Computed values

With AM05, we obtain for TaNbMnRu3 in I4/mmm (remark: doubtful: it includes the strain energy of another functional's geometry) an excess enthalpy over a mechanical mixture of P4/mmm Ta2MnRu3 and P4/mmm Nb2MnRu3 of 0.275 meV/atom.